MnP-type nickel germanide by DFT (LDA) -> near-Fermi-level density of states (DOS, window half-width ≈ 0.2 eV) 0.301 states/eV per atom
rhombohedral PbHgSe$_2$ in R$\bar{3}$m, at 1 GPa by DFT-PBEsol -> near-Fermi-level density of states (DOS, window half-width ≈ 0.2 eV) 0.224 states/eV per atom, Fermi-surface average of v$_F$ 5.136 10⁵ m/s
PtPdAuIn in Pmm2, +0.5% biaxial strain in the (001) plane by DFT-PBE -> near-Fermi-level density of states (DOS, window half-width ≈ 0.2 eV) 0.293 states/eV per atom, Fermi-surface average of v$_F$ 8.173 10⁵ m/s, ΔE vs. the undeformed cell 0.560 meV per atom, average in-plane normal stress (+ tensile, − compressive) 0.990 GPa
tetragonal GdCo$_2$Si$_2$ in I4/mmm, [001] axis strained uniaxially by -1.2% by DFT-PBE -> near-Fermi-level density of states (DOS, window half-width ≈ 0.2 eV) 0.657 states/eV per atom, spin polarisation in the vicinity of the Fermi level 12.38 %, largest atomic spin magnetic moment 6.795 Bohr magnetons, ΔE vs. the undeformed cell 1.202 meV per atom, stress along the uniaxial loading direction (positive for tension) -2.018 GPa
orthorhombic ordered PdGe$_{0.5}$Si$_{0.5}$ in Pmc2$_1$, shear strain of +1.5% between the [001] and [010] directions by DFT-PBE -> near-Fermi-level density of states (DOS, window half-width ≈ 0.2 eV) 0.255 states/eV per atom, ΔE vs. the undeformed cell 0.937 meV per atom, τ$_{shear}$ 1.243 GPa
rhombohedral SrHfH$_6$ in R$\bar{3}$m by DFT-PBE -> near-Fermi-level density of states (DOS, window half-width ≈ 0.2 eV) 0.063 states/eV per atom
rhombohedral Ti$_2$CSi in R$\bar{3}$m, at 2 GPa by DFT-PBEsol -> near-Fermi-level density of states (DOS, window half-width ≈ 0.2 eV) 0.440 states/eV per atom
Au5Sn in R32, +1.6% biaxial strain in the (10-10) plane by DFT-PBEsol -> near-Fermi-level density of states (DOS, window half-width ≈ 0.2 eV) 0.266 states/eV per atom, average in-plane normal stress (+ tensile, − compressive) 2.148 GPa